Calculated properties

r²SCAN gives trigonal WSi$_{5}$C$_{6}$ [P3m1] a lowest zone-center optical phonon frequency (negative if imaginary) of 81.60 cm-1. PET-OMat-S+D3(BJ) (machine-learned potential) predicts that rhombohedral LiMgTeI [R3m] has a lowest zone-center optical phonon frequency (negative if imaginary) of 19.88 cm-1, a κ$_{l}$,avg (300 K) of 2.303 W/mK, a lattice thermal conductivity perpendicular to the c axis at room temperature of 2.599 W/mK, a phonon thermal conductivity along the c-axis at room temperature of 1.712 W/mK and an isotopically pure lattice thermal conductivity κ$_{pure}$ at room temperature, averaged over x, y and z of 2.318 W/mK. HSE predicts that monoclinic InGaBAlP$_{4}$ [Pm] (ε_[001] = -2.4%, uniaxial) has a lowest zone-center optical phonon frequency (negative if imaginary) of 68.41 cm-1. GGA-PBEsol predicts that cubic AgPtSb [F$\bar{4}$3m] has a lowest zone-center optical phonon frequency (negative if imaginary) of 130.3 cm-1 and an average distance an electron travels between collisions at room temperature of 3.078 nm. HSE gives wurtzite ZnTe [P63mc] (+1% biaxial strain in the (11-20) plane) a lowest zone-center optical phonon frequency (negative if imaginary) of 43.81 cm-1. MACE-MPA-0 (machine-learned potential) gives tetragonal LiSc$_{2}$AuO$_{2}$Te$_{2}$ [P$\bar{4}$m2] a lowest zone-center optical phonon frequency (negative if imaginary) of 30.17 cm-1. MACE-MPA-0 (machine-learned potential) gives monoclinic BaSrPtO$_{3}$ [C2/m] a lowest zone-center optical phonon frequency (negative if imaginary) of 69.56 cm-1. MACE-MPA-0+D3(BJ) (machine-learned potential) gives CsI2 [C2/m] a lowest zone-center optical phonon frequency (negative if imaginary) of 18.32 cm-1.